Relaxed structures from a DFT study of the aqueous cleavage of the Si-N bond of Si(CH3)2(NH2)-NHSiH3 (a cluster model of SiCN) by HF with HCl; 3 further explicit waters, its parts already together

They can include metastable forms and fragments. Learned potentials proposed many of the starting structures.

The reactants' complex (2 C, 1 Cl, 1 F, 20 H, 2 N, 3 O and 2 Si atoms, singlet), relaxed in B3LYP-D4 in a continuum of water:
31
pbc="F F F"
C 2.786 -0.828 -1.398
Si 1.598 0.238 -0.468
C 2.198 1.932 -0.04
N 1.441 -0.597 1.188
N 0.036 0.243 -1.157
Si -0.693 -0.766 -2.361
F -0.333 -2.836 1.089
Cl -0.572 1.036 3.09
O -1.79 2.072 0.403
O -3.397 -0.09 -0.076
O -2.092 -1.416 1.873
H 2.962 -0.423 -2.407
H 3.752 -0.861 -0.868
H 2.414 -1.86 -1.5
H 3.118 1.881 0.565
H 2.419 2.498 -0.959
H 1.436 2.484 0.532
H 2.348 -0.747 1.647
H 0.858 -0.036 1.849
H -0.603 0.936 -0.747
H -1.72 0.021 -3.087
H -1.349 -1.979 -1.807
H 0.351 -1.217 -3.312
H -4.32 0.084 0.161
H -2.096 2.99 0.45
H -1.117 -2.227 1.41
H -1.418 1.867 1.295
H -2.928 0.771 0.053
H -2.609 -0.994 1.131
H 0.973 -1.521 1.118
H -1.651 -0.657 2.331

The products' complex (2 C, 1 Cl, 1 F, 20 H, 2 N, 3 O and 2 Si atoms, singlet), relaxed in B3LYP-D4 in a continuum of water:
31
pbc="F F F"
C -2.894 1.023 -1.482
Si -1.511 0.548 -0.311
C -1.555 1.06 1.492
N -0.597 2.372 -0.744
N 2.192 0.086 0.623
Si 3.676 0.266 -0.415
F -2.113 -1.076 -0.012
Cl 2.079 -2.911 1.574
O -0.067 -0.072 -0.935
O 0.503 -2.743 -1.157
O -1.085 -2.568 2.08
H -3.733 0.312 -1.446
H -2.517 1.054 -2.519
H -3.281 2.028 -1.247
H -2.227 0.425 2.087
H -1.873 2.108 1.611
H -0.544 0.975 1.926
H 0.282 2.491 -0.232
H -0.365 2.45 -1.739
H 2.168 -0.858 1.087
H 3.581 -0.814 -1.413
H 4.839 0.118 0.48
H 3.594 1.609 -1.02
H 2.112 0.797 1.362
H -0.011 -1.055 -1.019
H 1.012 -2.882 -0.324
H -1.416 -2.044 1.323
H 1.309 0.129 0.04
H -0.25 -3.35 -1.085
H -1.185 3.177 -0.511
H -0.121 -2.653 1.926

An intermediate (2 C, 1 Cl, 1 F, 20 H, 2 N, 3 O and 2 Si atoms, singlet), relaxed in B3LYP-D4 in a continuum of water:
31
pbc="F F F"
C -0.051 0.572 -1.743
Si -0.759 -0.688 -0.547
C -1.885 -2.049 -1.169
N -2.401 0.552 -0.34
N -0.523 -0.513 1.217
Si 0.375 -1.701 2.147
F 0.715 -1.696 -0.562
Cl -1.442 3.665 0.65
O 0.669 1.843 1.604
O 3.19 -0.615 -0.591
O 2.765 1.932 0.18
H 0.176 1.515 -1.22
H 0.869 0.22 -2.229
H -0.788 0.808 -2.527
H -2.559 -2.38 -0.361
H -1.324 -2.926 -1.523
H -2.519 -1.686 -1.994
H -2.868 0.677 -1.242
H -3.113 0.187 0.301
H -1.364 -0.225 1.722
H 0.009 -1.468 3.569
H 0.033 -3.105 1.813
H 1.835 -1.502 2.008
H 2.938 1.006 -0.148
H -0.021 2.52 1.274
H 2.302 -1.038 -0.614
H 0.245 0.907 1.449
H 3.524 -0.68 -1.499
H 2.612 2.463 -0.618
H -2.156 1.5 -0.008
H 1.516 1.906 1.002

An intermediate (2 C, 1 Cl, 1 F, 20 H, 2 N, 3 O and 2 Si atoms, singlet), relaxed in B3LYP-D4 in a continuum of water:
31
pbc="F F F"
C -1.543 -1.489 -1.365
Si -1.223 -0.078 -0.19
C -0.848 -0.328 1.617
N -3.199 0.11 0.178
N 0.696 0.109 -0.676
Si 1.137 0.794 -2.273
F -1.381 1.481 -0.766
Cl 2.59 1.984 1.22
O 1.983 -2.41 0.034
O -0.058 3.645 0.642
O 3.015 -0.983 2.151
H -1.998 -1.104 -2.293
H -0.63 -2.038 -1.637
H -2.257 -2.2 -0.919
H -0.719 0.656 2.099
H -1.662 -0.854 2.138
H 0.085 -0.892 1.76
H -3.397 0.874 0.832
H -3.602 -0.739 0.587
H 1.174 0.698 0.036
H 0.175 0.291 -3.276
H 2.507 0.345 -2.61
H 1.082 2.264 -2.172
H -3.735 0.311 -0.673
H 2.869 -0.037 1.909
H 2.727 -2.68 -0.525
H 2.397 -1.955 0.809
H 0.77 3.156 0.849
H -0.574 3.013 0.115
H 1.133 -0.827 -0.55
H 2.485 -1.117 2.952
